DFT results

With optB88-vdW//rev-vdW-DF2, we obtain for the reaction of adsorbed Al(CH3) with adsorbed H to form adsorbed Al and adsorbed CH4 on Ru(0001) (remark: the same calculation in rev-vdW-DF2 missed its lab check) an Ea relative to separately adsorbed reactants of 1.78 eV.
Calculations on cyclo[C(CHCH2)CHCH(O)CHCHCH](ads) + O(ads) → cyclo[C(CCH2)CHCH(O)CHCHCH](ads) + OH(ads) on Mo(111) with r2SCAN+rVV10//rev-vdW-DF2 (remark: the same calculation in rev-vdW-DF2 missed its lab check) yield an Ea relative to separately adsorbed reactants of 1.11 eV.